First-principles data

GGA-PBEsol gives Ca₃MnO₄ (C2/m, no. 12) (-0.5% biaxial strain in the (010) plane) a theoretical E_gap of 1.0 eV.

GGA-PBEsol gives Au₅Ag₆In₃ (P3m1, no. 156) a unit-cell edge length a of 2.991 Å, a unit-cell edge length c of 32.52 Å, a density of 13.03 g/cm3 and a nearest-neighbor distance averaged over all atoms of 2.876 Å.

GGA-PBEsol predicts that a 2D form of Si₂AsP has an electron affinity (EA) of 4.0 eV.

GGA-PBE gives CaBiI (Fmmm, no. 69) a density of electronic states g(E) within roughly 0.2 eV on either side of the Fermi level of 0.297 states/eV per atom.

HSE06@PBE predicts that MgAg2GeTe4 (I-4) (-1.6% biaxial strain in the (001) plane) (remark: doubtful: the step to a band edge, which was taken from another method's bands, may not hold here) has a theoretical E_gap of 1.0 eV.

GGA-PBEsol predicts that Ba2TiSnO6 (Pmm2) (+1.6% uniaxial strain along [001], other dimensions held) (remark: doubtful) has a direction-averaged hole mass m_h (harmonic mean) of 1.136 m_0.

GGA-PBE predicts that a 2D form of Hf₄P₂Se₃SCl₂ has a theoretical lowest direct bandgap of 0.285 eV.

MACE-MPA-0 (machine-learned potential) gives CoNi₂Si₆ (P3̄m1, no. 164) a cell volume per atom of 13 Å³ per atom.

GGA-PBE predicts that CsLaS₂ (R3̄m, no. 166) (+1.5% shear strain between [0001] and [1-100]) has a nearest-neighbor distance averaged over all atoms of 3.074 Å, a shortest La–neighbor distance in the first coordination shell of 2.923 Å and a longest center-to-vertex distance in the La coordination polyhedron of 2.933 Å.

TPSS gives HfZrN₂ (P6̄m2, no. 187) (+0.8% biaxial strain in the (0001) plane) a density of electronic states g(E) within roughly 0.2 eV on either side of the Fermi level of 0.247 states/eV per atom.

TPSS gives Ru₅Si₃ (Pbam, no. 55) (+1.6% biaxial strain in the (001) plane) (remark: doubtful: the average over energy may be far from the value at the Fermi level itself, and can even change the other way) a density of electronic states g(E) within roughly 0.4 eV on either side of the Fermi level of 0.720 states/eV per atom.

GGA-PBE gives SnBi₂Se₂S (Imm2, no. 44) (-0.5% uniaxial strain along [010]) a density of electronic states g(E) within roughly 0.2 eV on either side of the Fermi level of 0.474 states/eV per atom, a total energy per atom referenced to zero strain of 0.157 meV/atom and a longitudinal stress in uniaxial tension (+) or compression (−) of -0.327 GPa.

GGA-PBEsol predicts that Fe₅Pt₃Ni₄ (Pm, no. 6) (-1.2% biaxial strain in the (001) plane) has a density of electronic states g(E) within roughly 0.4 eV on either side of the Fermi level of 1.002 states/eV per atom, a spin polarisation near the Fermi level of -30.00 %, a largest on-site spin moment of 2.783 μ_B, a total energy per atom referenced to zero strain of 4.363 meV/atom and a mean in-plane stress σ_∥ (positive = tensile) of -4.907 GPa.

GFN1-xTB (tight binding) predicts that 4H-germanium carbide (P6₃mc, no. 186) (+1% biaxial strain in the (0001) plane) has a direction-averaged hole mass m_h (harmonic mean) of 0.496 m_0, a total energy per atom referenced to zero strain of 2.919 meV/atom and a mean in-plane stress σ_∥ (positive = tensile) of 3.696 GPa.

r²SCAN gives AgSn (P3m1, no. 156) a density of 8.449 g/cm3, a nearest-neighbor distance averaged over all atoms of 2.966 Å, a unit-cell edge length a of 3.149 Å, a unit-cell edge length c of 10.37 Å and a mean distance d_avg of the 12 nearest atoms from the Ag site of 3.058 Å.

LAK predicts that TaWAl₁₀ (P312, no. 149) (remark: doubtful: it includes the strain energy of another functional's geometry) has a formation energy per atom of -0.2 eV per atom.